ordered AuBr₀.₅I₀.₅ (P-42₁m), -0.5% strain applied along the [110] axis by r2SCAN+D3(BJ) => lowest zone-centre optic mode frequency (negative when imaginary) 19.24 cm⁻¹